Computed values

rearranged form of bare monoclinic HfO2(001), then modified (O replaced by S: 11.4 per nm²), recoil ejection of HfS from the surface, kick along the outward normal to the group HfS as a whole with ligands that it shared with its neighbours, which has 2 Hf-O, 4 Hf-S and 2 S-Hf bonds to the surface and whose Hf lies 1.36 Å below the highest atom, 1.06 nm² cell at 0 K, one trajectory after a recoil of 19.54 eV by r2SCAN molecular dynamics -> magnetic moment within the HfS's atomic spheres (at 13.79 fs) 0.00 μB, magnetic moment within the HfS's atomic spheres (at 25.1 fs) 0.00 μB, magnetic moment within the HfS's atomic spheres (at 39.41 fs) 0.00 μB, magnetic moment within the HfS's atomic spheres (at 54.77 fs) 0.00 μB, magnetic moment within the HfS's atomic spheres (at 70.55 fs) 0.00 μB, magnetic moment within the HfS's atomic spheres (at 86.11 fs) 0.00 μB